Calculated properties

Formula	Case	Method	Remark	Quadrupole coupling eQVzz/h of ⁷³Ge [MHz]	Field-gradient asymmetry η	Net spin on the atom (in its Voronoi cell) [electrons]	Net s spin on the atom (in its PAW sphere) [electrons]	Net p spin on the atom (in its PAW sphere) [electrons]	Net d spin on the atom (in its PAW sphere) [electrons]
alpha-quartz GeO₂	vacancy on the O sublattice, charge +1, spin 1/2, about C1 symmetry, nucleus: Ge with 4 O at 1.74 to 1.75 Å, 3.18 Å from the atom with the most spin	DFT-HSE06	this charge is never the stable one	8.69	0.70	0.013	0.007	0.008	0.001